Computed values

We ran r2SCAN+U on a (100)-oriented CrCsP2O7 surface (space group P21/c, monoclinic) (outermost layer O, subsurface O) and found that its energy of occupied surface states above the valence band maximum is 0.26 eV, its empty surface state depth below EC is 0.62 eV and its azimuthally averaged tensile surface stress is 1.5 N/m.
We ran DFT-r2SCAN on a F-for-O substitution complexed with an Y-for-Hf substitution in o-HfO2 (space group Pca21, orthorhombic) and found that its E(d = 4.8 Å) − E(nearest pair) for q = 0 (lowest found) is 0.23 eV and its E(d = 4.94 Å) − E(nearest pair) for q = 0 (lowest found) is 0.25 eV.